STeTi, neutral Te$_{Ti}$ defect in a sheet, under +3% of biaxial strain in its plane, 36-atom cell, from the pure elements
functional: r2SCAN+D3(BJ)-ATM
remark: doubtful: it includes the strain energy of another functional's geometry
formation enthalpy: 4.4 eV

Ir-Al compound Ir$_3$Al (No. 221), neutral Ir$_{Al}$ defect, 32-atom cell, Ir-rich
functional: PET-MAD-S 1.6 (machine-learned potential)
formation enthalpy: -0.5 eV

CuPt-ordered AsIn$_2$P (No. 160), (11-20) face, 8.4 Å film
functional: HSE06
calculated E$_{gap}$: 1.7 eV

As$_2$P$_4$PbSn$_2$Zn$_3$ (No. 24)
functional: PBEsol
remark: doubtful: it includes the strain energy of another functional's geometry
E$_f$: -0.1 eV/atom

S$_3$SbSc, Pb$_{Sc}$ defect in a sheet, 25% Pb
functional: PBE
remark: doubtful: the moment doesn't fit the electron count, so bands are partly filled on this k-mesh
net μ$_{spin}$ per cell: 0.555 μB
highest spin magnetic moment among all atomic sites: 0.101 μB

Gd-Co-Ni compound GdCo$_3$Ni$_2$ (No. 65)
functional: PBEsol
remark: not the ground state
E$_f$: -0.1 eV/atom

Pt-Pd-Bi compound Pt$_3$PdBi$_8$ (No. 148)
functional: PBE
average DOS within approximately ±0.4 eV of the Fermi level: 0.434 states/eV per atom

cubic GaN, (110) face, 9.7 Å film
functional: HSE06
EA: 3.9 eV
measured: GaN (P63mc): electron affinity 4.1 eV